Q: What does r2SCAN+rVV10 give for AsLa₂Si (Cmcm, #63)?
A: The rigidity modulus is 39 GPa and the Young's modulus E is 97 GPa.

Task: estimate the r2SCAN+rVV10 result for Sb3Se4 (C2/m).
Answer: WF of the most easily formed facet in its most stable termination 5.29 eV

Task: estimate the r2SCANh result for the indium gallium aluminum nitride In₂₄GaAl₇N₃₂ (P1, #1).
Answer: volume 14.1 Å³ per atom

Task: estimate the HSE06 result for TbB3O6 (Pbcn) (remark: 4f levels left out).
Answer: calculated minimum direct band gap 7.28 eV

Task: estimate the r²SCAN result for Gd₁₂O₂₈PTa₃ (C2/m, #12).
Answer: mass density 8.32 g/cm3, energy relative to competing phases 62 meV atom⁻¹ and cohesive energy 7.05 eV per atom

Q: What does r2SCAN+rVV10 give for the magnesium indium aluminum telluride MgInAlTe₄ (I-4, #82)?
A: The bulk modulus B0 is 30 GPa.

Q: What does HSE06 give for the iron tungsten oxide Fe₂WO₆ (P4₂/mnm, #136)?
A: The largest atom-resolved magnetic moment is 4.03 μB, the Js is 0.00 T and the FM stabilisation energy against the most favourable competing order is -89 meV per magnetic atom.

Task: estimate the an optimally tuned hybrid (PBE-based) result for AlGeTe (R-3m, #166).
Answer: optimally tuned short-range exact-exchange fraction 25.3 % and second central moment of the Wannier function used in the tuning procedure 2.27 Å²

Task: estimate the r²SCAN result for a chlorine interstitial in C₃Ca₄N₂Ni₃ (C2/m, #12).
Answer: effective volume of one added chlorine atom 48.1 Å3 and change in total magnetic moment of the cell on adding one Cl atom 1.17 μB

Q: What does r2SCAN+rVV10 give for a neutral Te vacancy in Mg3ZnTe4 (I-42m)?
A: The vacancy-induced change in total magnetic moment is 0.00 μB.

Q: What does r2SCAN+D4 give for AgGaP₂S₆ (C2, #5)?
A: The volume is 20.6 Å³ per atom.

Task: estimate the r2SCAN+rVV10 result for a (100) slab of coloradoite (HgTe) (slab: large).
Answer: adsorption energy of COOH calculated with this run's functional 0.58 eV, adsorption energy of HCOO calculated with this run's functional 0.37 eV and adsorption energy difference (COOH minus HCOO) with the functional used in the calculation 0.206 eV